Computed values

Q: What does DFT-r2SCAN give for the Σ9 (114)[1-10] symmetric tilt grain boundary in bcc Ta (remark: may include another fault beside the boundary; may depend on the cell's size)?
A: The shortest tantalum-tantalum distance is 2.65 Å.